DFT results

Crystal & Symmetry & Theory & Heat of formation [eV atom⁻¹] \\
\hline
orthorhombic Ta$_{5}$B$_{6}$ & Cmmm & DFT-r2SCAN & -0.83 \\
cubic AgZn$_{5}$ & F$\bar{4}$3m & DFT-PBEsol & 0.03 \\